Simulation summary

gaseous SbCl3(PMe3)⁻, doublet, anion of: trichloro(trimethylphosphine)antimony by ωB97X-D3(BJ) -> highest Hirshfeld spin population on one Cl atom 0.14, Hirshfeld spin population on the trimethylphosphine ligand 0.06